Task: estimate the GGA-PBEsol result for a nanosheet of WSSe (-1.5% in-plane biaxial strain).
Answer: mean nearest-neighbor separation 2.435 Å, distance between the outermost atomic planes 3.280 Å, shortest Se–neighbor distance in the first coordination shell 2.513 Å and maximum first-shell bond length around selenium 2.513 Å